First-principles data

When ordered SrS0.25Se0.75 (Cmmm) is calculated with PBEsol (remark: doubtful), the electron band mass is 0.38 m_0.